Cd5Zn3Se8 [Cm], neutral Se vacancy (site 8 of 8), 32-atom cell
functional: DFT (PBEsol)
calculated maximum bandgap in the neighbourhood of the Fermi energy: 1.009 eV
calculated HOMO-LUMO energy gap ΔE_HL: 1.009 eV

Hf₂RePt [Cmmm]
functional: HSEsol
calculated E_g: 0.00 eV

Y₂Al₃Si₂ [C2/m], Hf(Y), 1 in every 8 substituted
functional: PET-OMat-S (machine-learned potential)
substitution energy E_sub: 0.62 eV

Zr₂NbCo₄Ge₄ [Imm2]
functional: DFT (PBEsol)
mean atomic volume: 14.2 Å³ per atom

Ag₂Sn₃Se₈ [C2/m], In(Sn) (site 2 of 2), 1 in every 6 substituted
functional: DFT-LDA
remark: doubtful: it includes the strain energy of another functional's geometry
substitution energy E_sub: 0.24 eV

CaPdAgZn [R3m]
functional: r2SCAN+SOC
mean atomic volume: 20.7 Å³ per atom

Cs₂GeSeTe [P2₁/m]
functional: SevenNet-0 (machine-learned potential)
ΔE_f: -0.85 eV/atom

MgCu₅ [F4̄3m], Zn(Mg), 1 in every 4 substituted
functional: AM05
remark: doubtful: it includes the strain energy of another functional's geometry
substitution energy E_sub: 0.64 eV

PbSnSSe [P2₁/m], (010) surface plane, d_slab = 4.2 Å
functional: HSE12s
CBM depth below vacuum: 3.26 eV

Ti3Ni4Ge2Si2 [Immm]
functional: r2SCAN meta-GGA
ΔE_f: -0.74 eV/atom

Fe₄Al₃B₂ [P4/mmm], Pt(Fe) (14-fold site), 1 in every 16 substituted
functional: BEEF-vdW
remark: doubtful: it includes the strain energy of another functional's geometry
substitution energy E_sub: -0.02 eV

BaMgAl₂Si [Imm2]
functional: DFT (PBEsol)
minimum optical phonon frequency ω_min at the Γ point (imaginary modes negative): 112.6 cm⁻¹

Ti₂MoC₂Si [P3m1]
functional: DFT (PBEsol)
electronic DOS in a window of about ±0.4 eV centered on the Fermi energy: 0.401 states/eV per atom

TaNb₂MoAs₈ [Pm]
functional: PET-OMat-S (machine-learned potential)
bulk modulus B: 116 GPa

Y8O3N [C222]
functional: r2SCAN meta-GGA
ΔE_f: -1.90 eV/atom

FeCo₂Pt [I4̄m2]
functional: DFT (PBEsol)
magnetic moment: 1.58 Bohr magnetons per atom